Calculated properties

crystal & space group & case & functional & remark & result \\
\hline
orthorhombic Na2CoGeO4 & Pmn21 & T/K = 300 & r²SCAN+U & - & lattice thermal conductivity (a) 14 W/(m K); lattice thermal conductivity (b) 6.1 W/(m K); lattice thermal conductivity (c) 9.5 W/(m K) \\
monoclinic MnSbSe4 & P2/m & T/K = 300 & r²SCAN+rVV10 & metallic, and in good metals electrons carry most of the heat; the lattice part leaves out scattering by electrons, so may be too high & lattice thermal conductivity 6.3 W/(m K); isotopically pure lattice thermal conductivity 6.5 W/(m K); lattice thermal conductivity in 100 nm grains 4.3 W/(m K); lattice thermal diffusivity 3.8 mm²/s; isochoric heat capacity 1.67 MJ/(m³ K); heat capacity weighted anharmonic linewidth percent of frequency 1.2 \\
monoclinic ordered Mg0.5Zn0.5S & Cm & T/K = 600 & DFT (r2SCAN) & - & lattice thermal conductivity 6.2 W/(m K); isotopically pure lattice thermal conductivity 6.2 W/(m K); lattice thermal conductivity in 100 nm grains 3.8 W/(m K); lattice thermal diffusivity 3.2 mm²/s; isochoric heat capacity 1.90 MJ/(m³ K); heat capacity weighted anharmonic linewidth percent of frequency 2.7 \\
tetragonal Al2SiTe & I-42d & T/K = 600 & r²SCAN+rVV10 & - & lattice thermal conductivity (a) 7.5 W/(m K); lattice thermal conductivity (b) 7.5 W/(m K); lattice thermal conductivity (c) 6.7 W/(m K) \\
chalcopyrite MgSiP2 & I-42d & at 300 K & DFT (r2SCAN) & - & lattice thermal conductivity (a) 27 W/(m K); lattice thermal conductivity (b) 27 W/(m K); lattice thermal conductivity (c) 26 W/(m K) \\
alpha-AgGaO2 & R-3m & at 300 K & DFT (r2SCAN) & - & lattice thermal conductivity (a) 20 W/(m K); lattice thermal conductivity (b) 20 W/(m K); lattice thermal conductivity (c) 29 W/(m K) \\
cubic Ba2ScAsO6 & Fm-3m & T/K = 300 & DFT (r2SCAN) & - & lattice thermal conductivity 10 W/(m K); isotopically pure lattice thermal conductivity 10 W/(m K); lattice thermal conductivity in 100 nm grains 5.8 W/(m K); lattice thermal diffusivity 3.9 mm²/s; isochoric heat capacity 2.59 MJ/(m³ K); heat capacity weighted anharmonic linewidth percent of frequency 1.7 \\
HfZrO4 & P21 & at 300 K & DFT (r2SCAN) & - & lattice thermal conductivity 8.8 W/(m K); isotopically pure lattice thermal conductivity 8.9 W/(m K); lattice thermal conductivity in 100 nm grains 5.7 W/(m K); lattice thermal diffusivity 3.2 mm²/s; isochoric heat capacity 2.78 MJ/(m³ K); heat capacity weighted anharmonic linewidth percent of frequency 1.8 \\